DFT results

Ca on Al's site next to a vacancy of Al in α-Al2O3 (R-3c) (charge -3, spin 1/2, about C1 symmetry, nucleus: Al with 6 O at 1.83 to 1.97 Å, part of the defect, 3.7 Å from the atom with the most spin) was studied in HSE06 hybrid DFT (remark: the isotropic part lacks core polarization), where its smallest-magnitude principal component of A(²⁷Al) equals -0.34 MHz, its aluminum-27 A-tensor principal value ranked second by magnitude equals -0.43 MHz and its principal ²⁷Al hyperfine coupling of largest magnitude equals 0.60 MHz.